The Mössbauer hyperfine parameters of 197Au in GaAu$_{2}$Ca (space group P6$_{3}$/mmc) was studied in r2SCAN, where its quadrupolar splitting for Au equals 0.33 mm/s, its main component V$_{zz}$ of the EFG tensor at Au equals 3.11 ×10²¹ V/m² and its η$_{Q}$(Au) equals 0.00. Within r²SCAN+rVV10, the 197Au Mössbauer spectrum of AuSbCl6 (space group P-1) is found to have a quadrupolar splitting for Au of -3.29 mm/s, a main component V$_{zz}$ of the EFG tensor at Au of -31.0 ×10²¹ V/m² and a η$_{Q}$(Au) of 0.10. Within r2SCAN, the Mössbauer hyperfine parameters of 197Au in AuYOSe (space group P4/nmm) is found to have a quadrupolar splitting for Au of 0.47 mm/s, a main component V$_{zz}$ of the EFG tensor at Au of 4.42 ×10²¹ V/m² and a η$_{Q}$(Au) of 0.00. The Mössbauer hyperfine parameters of 193Ir in In$_{8}$IrY$_{2}$ (space group P4/mmm) was studied in r2SCAN, where its quadrupolar splitting for Ir equals 0.57 mm/s, its main component V$_{zz}$ of the EFG tensor at Ir equals 3.70 ×10²¹ V/m² and its η$_{Q}$(Ir) equals 0.00. Within r2SCAN, the Mössbauer hyperfine parameters of 197Au in Al$_{2}$AuHf$_{6}$ (space group P$\bar{6}$2m) is found to have a quadrupolar splitting for Au of 4.68 mm/s, a main component V$_{zz}$ of the EFG tensor at Au of 44.1 ×10²¹ V/m² and a η$_{Q}$(Au) of 0.00. The Mössbauer hyperfine parameters of 197Au in AuPt$_{2}$Ni (space group P4/mmm) was studied in r2SCAN, where its quadrupolar splitting for Au equals 0.00 mm/s, its main component V$_{zz}$ of the EFG tensor at Au equals 0.046 ×10²¹ V/m² and its η$_{Q}$(Au) equals 0.00. The Mössbauer hyperfine parameters of 197Au in ZrInAuTe$_{3}$ (space group Cmcm) was studied in r²SCAN+rVV10, where its quadrupolar splitting for Au equals 0.36 mm/s, its main component V$_{zz}$ of the EFG tensor at Au equals 3.31 ×10²¹ V/m² and its η$_{Q}$(Au) equals 0.44. The Mössbauer hyperfine parameters of 197Au in ScAuBaTe$_{3}$ (space group Pnma) was studied in r²SCAN+rVV10, where its quadrupolar splitting for Au equals 0.32 mm/s, its main component V$_{zz}$ of the EFG tensor at Au equals 2.76 ×10²¹ V/m² and its η$_{Q}$(Au) equals 0.71.